First-principles data

When monolayer ZrSe2 on a polar monolayer of α-In2Se3-type Al2Se3 (1×1 on 1×1 cells, the polar layer strained to fit, the polar layer's dipole away from ZrSe2, which lies on its sixfold side) is calculated with rev-vdW-DF2 (remark: not checked against measurements), the E_v(ZrSe2) − E_v(polar layer) is 0.960 eV, the ZrSe2 VBM vs. vacuum below the polar layer is -3.973 eV, the conduction band offset of ZrSe2 relative to the polar layer is -0.375 eV and the conduction band minimum of ZrSe2 relative to the vacuum level below the polar layer is -3.580 eV.
When the HfSe2 monolayer supported on a polar α-In2Se3-like Al2Se3 monolayer (1×1 on 1×1 unit cells, mismatch taken up by the polar layer, its dipole directed away from HfSe2, which is on the side with sixfold coordination) is calculated with optB86b-vdW (remark: not checked against measurements), the E_v(HfSe2) − E_v(polar layer) is 0.949 eV, the HfSe2 VBM vs. vacuum below the polar layer is -3.818 eV, the conduction band offset of HfSe2 relative to the polar layer is -0.268 eV and the conduction band minimum of HfSe2 relative to the vacuum level below the polar layer is -3.359 eV.